Simulation summary

rVV10 run on TaCaNO2 (I4/mcm), neutral calcium-on-tantalum antisite defect, 40-atom host supercell, chemical potentials taken from the elemental phases (remark: doubtful: it includes the strain energy of another functional's geometry) finished: defect formation enthalpy ΔHf = 6.24 eV
rVV10 run on MnCaCl4 (P2/m), two-dimensional crystal, thickness 1 layer finished: largest local spin magnetic moment μ_spin = 4.497 Bohr magnetons
DFT-PBEsol run on ZnMg4STe4 (P1) finished: hole effective mass mh* harmonically averaged over directions = 0.450 m_e, median of the optical transition energies = 4.892 eV
DFT-PBEsol run on GaRuZrSc (P4mm), neutral oxygen in an interstitial position, 32-atom simulation cell finished: density of states N(E) averaged over approximately EF ± 0.4 eV = 0.413 states/eV per atom
DFT-HSE06 run on strontium dialuminate (C2/c), arsenic on the oxygen site (site 1 of 4), 1/28 substitution finished: calculated energy gap between occupied and unoccupied states = 1.800 eV, total spin moment ms of the cell = 1 Bohr magnetons, largest local spin magnetic moment μ_spin = 0.349 Bohr magnetons
r²SCAN+SOC run on SnNi3S2Se2 (C2) finished: density of states N(E) averaged over approximately EF ± 0.4 eV = 0.760 states/eV per atom
r²SCAN+SOC run on InPt2Ba (P6_3/mmc), (10-10)-oriented surface, t_film = 4.0 Å (remark: doubtful: it includes the strain energy of another functional's geometry) finished: E_surf = 1.09 J m-2
DFT-r2SCAN run on ordered In0.4Al0.6P (C2), cadmium on the indium site, 1/6 substitution finished: energy of substitution = 1.44 eV